Calculated properties

[PBE] PdNiSi (space group P-62m), +2% biaxial strain in the (11-20) plane, other dimensions held: density of states within about 0.2 eV of the Fermi level = 0.263 states/eV per atom, energy relative to the unstrained cell = 12.11 meV/atom, mean in-plane stress, positive in tension = 7.239 GPa